zircon-type HfSiO4, (Al_Si–P_Si) defect complex, charge +1, spin 1/2, about Cs symmetry, nucleus: O with 1 Si at 1.63 Å and 2 Hf at 2.11 to 2.31 Å, 2.77 Å from the atom with the most spin, mean of 2 alike by HSE06 => isotropic part of the ¹⁷O hyperfine tensor -5.30 MHz, ¹⁷O anisotropic HFCC A_aniso (A∥ = A_iso + 2A_aniso) -5.80 MHz, e²qQ/h for ¹⁷O 2.95 MHz, asymmetry of the EFG tensor 0.85, Voronoi atomic spin population ρ 0.031 electrons, atomic s spin population ρ_s (PAW sphere) 0.001 electrons
the gas-phase reaction Y(SiH3)Cl2 → YCl2 + SiH3 by a collision-limit estimate on CCSD(T)//PBE0-D3(BJ) (remark: not checked against measurements) => upper-bound log10 k(p→∞) at 400 °C, with k in s⁻¹ -1.4